Formula; Space group; Functional; Result; experimental value
BeAl2SiN4; I-42m; r2SCAN+rVV10 with independent particles and HSE06's gap, at long wavelengths; "static birefringence Δn (IPA) 0.002; n(0) (IPA) 2.02"; -
γ-Si3N4; -; r2SCAN with independent particles and HSE06's gap, at long wavelengths; "static birefringence Δn (IPA) 0.000; n(0) (IPA) 2.15"; Si3N4 (amorphous): refractive index = 2.05
Mn2CrO4; C2/c; an independent-particle absorption spectrum (r2SCAN, shifted to HSE06's gap); "static birefringence Δn (IPA) 0.161; polarization anisotropy of the absorption onset 0.06 eV; n(0) (IPA) 2.22; IPA optical dielectric constant 4.93; photovoltaic efficiency limit for an absorber thickness of 50 nm 3.4 %; calculated offset of the absorption edge above E_g 0.08 eV"; -
MgGa2SiN4; Pmn21; r2SCAN with independent particles and G0W0's gap, at long wavelengths; "static birefringence Δn (IPA) 0.014; n(0) (IPA) 2.05"; -
Ag3TaTe2Se2; Cmm2; r2SCAN+rVV10 with independent particles and HSE06's gap, at long wavelengths; "static birefringence Δn (IPA) 0.066; n(0) (IPA) 2.60"; -
Bi3AsSe3; P21/m; r2SCAN with independent particles and HSE06's gap, at long wavelengths; "static birefringence Δn (IPA) 1.282; n(0) (IPA) 4.37"; -
AuPS4; P-1; r2SCAN with independent particles and HSE06's gap, at long wavelengths; "static birefringence Δn (IPA) 0.715; n(0) (IPA) 2.48"; -
tetradymite-type Sb2Te2Se; -; an independent-particle absorption spectrum (r2SCAN, shifted to G0W0's gap); "static birefringence Δn (IPA) 0.549; polarization anisotropy of the absorption onset 0.06 eV; n(0) (IPA) 5.32; IPA optical dielectric constant 28.33; calculated offset of the absorption edge above E_g 0.37 eV"; -
hexagonal InGaO3; -; r2SCAN+rVV10 with independent particles and HSE06's gap, at long wavelengths; "static birefringence Δn (IPA) 0.024; n(0) (IPA) 1.94"; -
Ca3Ga2Si3O12; Ia-3d; an independent-particle absorption spectrum (r2SCAN, shifted to HSE06's gap); "static birefringence Δn (IPA) 0.000; polarization anisotropy of the absorption onset 0.00 eV; n(0) (IPA) 1.75; IPA optical dielectric constant 3.05; optical absorption coefficient α at 589 nm 0.00 per μm; birefringence Δn at 589 nm for a photon energy below the direct gap 0.000"; refractive index = 1.771 (at 589 nm)
Y2Te3; Fddd; r2SCAN+D4 with independent particles and HSE06's gap, at long wavelengths; "static birefringence Δn (IPA) 0.008; n(0) (IPA) 2.85"; -
CaCu2SiTe3S; Cm; r2SCAN with independent particles and HSE06's gap, at long wavelengths; "static birefringence Δn (IPA) 0.074; n(0) (IPA) 2.80"; -
Ba3MnTa2O9; P-3m1; r2SCAN with independent particles and HSE06's gap, at long wavelengths; "static birefringence Δn (IPA) 0.014; n(0) (IPA) 2.03"; -
KInSe2; I-42d; r2SCAN with independent particles and HSE06's gap, at long wavelengths; "static birefringence Δn (IPA) 0.183; n(0) (IPA) 2.26"; -
orthorhombic CaTiO3; -; r2SCAN with independent particles and HSE06's gap, at long wavelengths; "static birefringence Δn (IPA) 0.004; n(0) (IPA) 2.23"; size of the birefringence = 0.017 (perovskite, at 589 nm), refractive index = 2.35 (average index)
KSbS2; C2/c; r2SCAN with independent particles and HSE06's gap, at long wavelengths; "static birefringence Δn (IPA) 0.507; n(0) (IPA) 2.47"; -
Ba2SrSb2; P21/c; an independent-particle absorption spectrum (r2SCAN+rVV10, shifted to G0W0's gap); "static birefringence Δn (IPA) 0.047; polarization anisotropy of the absorption onset 0.20 eV; n(0) (IPA) 2.68; IPA optical dielectric constant 7.20; calculated offset of the absorption edge above E_g 0.08 eV"; -
ordered In0.5Al0.5N; Pna21; r2SCAN+rVV10 with independent particles and HSE06's gap, at long wavelengths; "static birefringence Δn (IPA) 0.054; n(0) (IPA) 2.26"; -
ordered Na0.75Li0.25GaSi2O6; P2; r2SCAN with independent particles and HSE06's gap, at long wavelengths; "static birefringence Δn (IPA) 0.008; n(0) (IPA) 1.66"; -
K2Sb4S7; C2/c; r2SCAN with independent particles and HSE06's gap, at long wavelengths; "static birefringence Δn (IPA) 0.354; n(0) (IPA) 2.72"; -
YSb3Te6; P21/m; r2SCAN+D4 with independent particles and HSE06's gap, at long wavelengths; "static birefringence Δn (IPA) 0.134; n(0) (IPA) 4.24"; -
ordered BaZr0.75Ti0.25O3; P4/mmm; r2SCAN with independent particles and HSE06's gap, at long wavelengths; "static birefringence Δn (IPA) 0.007; n(0) (IPA) 2.09"; -
Tl3SbBr6; P21/c; r2SCAN with independent particles and HSE06's gap, at long wavelengths; "static birefringence Δn (IPA) 0.094; n(0) (IPA) 2.29"; -
BaAl(BO3)F2; P-62c; r2SCAN with independent particles and HSE06's gap, at long wavelengths; "static birefringence Δn (IPA) 0.031; n(0) (IPA) 1.62"; -